First-principles data

An O atom (bonded to 1 In, 1 Ga and 1 Zn; 2.80 Å from the defect) at interstitial H (charge -1; as H on metal; nearest metals In at 1.9 Å, In at 2.0 Å, Zn at 2.2 Å, Ga at 3.2 Å and Zn at 3.3 Å) in InGaZnO$_4$ (amorphous, low density, 5.53 g/cm³) was studied in r2SCAN (remark: not checked against measurements; a learned potential made the glass; usually not the lowest form at this charge; without the cell's charged background, about 0.2 eV higher per unit of positive charge; with the core hole its sign may differ), where its O 1s XPS binding energy shift (initial-state approximation) referenced to the mean of all O sites in the defect-free film equals -0.38 eV and its O 1s binding energy shift in the initial-state approximation, relative to the same atom without the defect equals -0.34 eV.